Simulation summary

PBEsol run on CoNi₃ (space group I4/mmm) (remark: without LO-TO splitting) finished: top zone-centre optical mode = 288 1/cm
revTPSS run on Co₂Si (space group P6̄2m) finished: magnetization M = 0.62 μB per atom